First-principles data

[rev-vdW-DF2] bare m-WO3(001) surface, ordered monolayer of the phosphonic acid C6H7O3P (R-PO(OH)2 → RPO3H* + H*, R = phenyl, H* on a surface anion), grafting density 3.69 molecules/nm², 2 per simulation cell (remark: this kind of calculation missed its lab check; protons moved, so the layer isn't quite the equation's product): SAM thickness (uncoated surface's top atom to molecules' top atom, H atoms excluded) = 5.0 Å
[rev-vdW-DF2] bare Cu2O(111), ordered monolayer of the thiol C4H10S (R-SH → RS* + H*, R = butyl, H* on a surface anion), 3.23 molecules per nm², 1 per cell (remark: this kind of calculation missed its lab check; a non-stoichiometric surface may be more stable; includes a rearrangement of the surface): SAM thickness (uncoated surface's top atom to molecules' top atom, H atoms excluded) = 4.7 Å
[rev-vdW-DF2] bare Cu(100), ordered monolayer of the phosphonic acid C8H19O3P (R-PO(OH)2 → RPO3H* + ½ H2, R = octyl), 4.51 molecules per nm², 2 per cell (remark: this kind of calculation missed its lab check): SAM thickness (uncoated surface's top atom to molecules' top atom, H atoms excluded) = 11.2 Å
[rev-vdW-DF2] pristine (0001) facet of Co, ordered monolayer of the phosphonic acid C4H11O3P (R-PO(OH)2 → RPO3* + H2, R = butyl), grafting density 3.17 molecules/nm², 1 per simulation cell (remark: this kind of calculation missed its lab check): SAM thickness (uncoated surface's top atom to molecules' top atom, H atoms excluded) = 4.9 Å